{"compound": "InCaSe2", "space_group": "P4/nmm", "method": "r2SCAN+rVV10", "heat of formation [eV/atom]": -1.42}
{"compound": "BeLiP", "space_group": "P-6m2", "method": "hybrid DFT (HSE06)", "computed Eg [eV]": 0.00}
{"compound": "Sb2O2IBr", "space_group": "Cm", "method": "r2SCAN with spin-orbit coupling", "single-axis share of the spin texture at the conduction band minimum in r²SCAN [%]": 89, "r2SCAN spin splitting at the conduction band minimum [meV]": 22, "VB-edge spin splitting Δv from r2SCAN [meV]": 188, "linear spin-splitting coefficient at the conduction band minimum (r2SCAN) [eV Å]": 0.25, "valley splitting at the valence band maximum (r2SCAN) [meV]": 188}
{"compound": "Bi2Si3O12B2", "space_group": "I2_13", "method": "DFT (r2SCAN)", "density [g/cm^3]": 4.46, "formation energy ΔEcp relative to the most competing phases [meV/atom]": 76, "cohesive energy of the solid [eV/atom]": 5.84}
{"compound": "Au2CuKS2", "space_group": "P2_1/m", "method": "DFT (PBEsol)", "total (electronic + ionic) dielectric constant": 11.1}
{"compound": "HgTl2SiTe4", "space_group": "I-42m", "method": "r2SCAN+rVV10", "density [g/cm^3]": 7.58, "formation energy ΔEcp relative to the most competing phases [meV/atom]": -19, "cohesive energy of the solid [eV/atom]": 2.79, "experimental value": "density 7.687 g/cm³ (tetragonal, X-ray density)"}
{"compound": "LiYCu2P2", "space_group": "P-3m1", "method": "DFT (r2SCAN)", "mean atomic volume [Å^3/atom]": 14.9}
{"compound": "KGe2I5", "space_group": "I4/mcm", "method": "r2SCAN+rVV10, averaged at 300 K", "⟨mh*⟩ [mₑ]": 1.80}